RPBE//rev-vdW-DF2 predicts that the reaction MoH2Cp2* → MoH2(cyclo[CCHCHCHCH])(Cp)* + H* on Si-terminated Mo3Si(110) (remark: the reactant is unbound in this method, so this means little) has an activation energy (Ea) relative to the adsorbed reactant state of 0.29 eV.